Computed values

| Formula | Symmetry | Case | Functional | Remark | Result |
|---|---|---|---|---|---|
| 3C-SiC | - | niobium substituting for carbon (Nb(C)), charge +3, Nb relaxed off the site, like an interstitial beside a vacancy, no free-carrier scattering | r²SCAN + T-matrix and Boltzmann transport | this method missed its lab check on dopants that give free carriers; the defect's scattering is probably a little low; may not be converged in the phonon mesh | threshold defect concentration (lowering the lattice thermal conductivity at 300 K by 10%) 1.4e+18 cm⁻³; threshold defect concentration (lowering the lattice thermal conductivity at 300 K by 50%) 2.7e+19 cm⁻³ |
| reactant complex of the gas-phase abstraction Ir(EtCp)(cod) + H → Ir(cyclo[C(CHCH3)CHCHCHCH])(cod) + H2 | - | doublet; cod: 1,5-cyclooctadiene | PW6B95-D3(BJ)//ωB97X-D3(BJ) | not checked against measurements | enthalpy at 298 K relative to the separated reactants -1.0 kJ/mol |
| α-quartz SiO2 | P3221 | interstitial O, net spin 1 μB at charge +1 and 0 μB at charge 0, in a metastable form at charge +1 | DD-r²SCAN | such values missed their lab check | vertical emission energy if radiative (electron capture at charge +1) 5.79 eV; vertical photoionization energy (electron release from charge 0) 9.77 eV; vertical emission energy if radiative (hole capture at charge 0) 0.81 eV; vertical photoionization energy (hole release from charge +1) 4.79 eV |
| gas-phase dissociative ionization e⁻ + ZnMe(SMe) → ZnMe + SMe⁺ + 2 e⁻ | - | - | CCSD(T)//ωB97X-D3(BJ) | not checked against measurements | thermochemical threshold energy at 0 K 12.70 eV |